Co1 Ti1 [R-3m]
functional: GGA-PBEsol
volume: 13.0 Å³/atom

MnCoSn2O6 [R3], -3.6% biaxial strain in the (0001) plane
functional: GGA-PBEsol
volume: 11.1 Å³/atom

TaRhCo2 [P4/mmm]
functional: GGA-PBE
volume: 13.0 Å³/atom

HfW2VN2 [P4mm], at 4 GPa
functional: PET-OMat-S (machine-learned potential)
volume: 12.1 Å³/atom